Simulation summary

Calculations on V_O + H near the interface of a-HfO2 on a-Al2O3 (0.9 Å deep in a-Al2O3, measured from interface 1) with HSE06 hybrid DFT (remark: one site in one model; a lower structure may be missing; the passivant doesn't stay bonded at the defect; a nearby site is lower; a lower state of another sort isn't counted; includes a wider rearrangement of the stack; its depth differs with its charge; not checked against measurements) yield a H dissociation energy to interstitial H 4.6 Å into a-Al2O3, E_F at the VBM of a-HfO2 of -0.14 eV.